DFT results

When tetragonal AgNaBeSiSe4 (space group I-4, no. 82) (uniaxial strain ε = -2.4% along [110]) is calculated with r2SCAN, the strain energy per atom is 1.132 meV atom⁻¹ and the uniaxial tensile stress (negative in compression) is -0.675 GPa. When orthorhombic SnTe (space group Pnma, no. 62) ((100) in-plane biaxial strain of -3%, no out-of-plane cell relaxation) is calculated with r2SCAN, the electronic density of states near the Fermi level (within about 0.2 eV) is 0.053 states/eV per atom. When β-Mo2HfO8 (space group C2/c, no. 15) (uniaxial strain ε = -3% along [100]) is calculated with PBEsol, the V/N is 12.9 Å3/atom. We ran PBEsol on rhombohedral ordered Cd0.2Hg0.2Zn0.6S (space group R3m, no. 160) and found that its formation energy per atom is -0.63 eV per atom. We ran HISS on hexagonal ordered K2NaP0.5As0.5 (space group P-6m2, no. 187) (in the K4Na2PSb lattice) and found that its lowest optical phonon frequency at Γ (imaginary shown as negative) is 60.43 cm-1. We ran PBEsol on monoclinic Cu8RhNi (space group P2/m, no. 10) and found that its V/N is 11.5 Å3/atom. When monoclinic Al4N3P (space group Cm, no. 8) is calculated with HSE06, the formation energy per atom is -1.01 eV per atom. We ran r2SCAN on tetragonal Cu8Mn (space group I4/mmm, no. 139) (in the MnPt8 lattice) and found that its mean NN distance is 2.702 Å and its average nearest-neighbor distance at the 12-coordinate Cu site is 2.771 Å. We ran rVV10 on monoclinic N (space group C2/c, no. 15) and found that its lowest optical phonon frequency at Γ (imaginary shown as negative) is 49.91 cm-1. We ran PET-OMAD-S (machine-learned potential) on orthorhombic Sc3Sb2Se (space group Immm, no. 71) and found that its formation energy per atom is -1.24 eV per atom. When CuAu-I Ga0.5Al0.5As (at 2 gigapascals) is calculated with DD-PBE0, the calculated Eg is 1.67 eV. We ran HISS on tetragonal AlCuTi (space group P4/nmm, no. 129) (in the VCuAl lattice) and found that its electronic density of states near the Fermi level (within about 0.2 eV) is 0.381 states/eV per atom.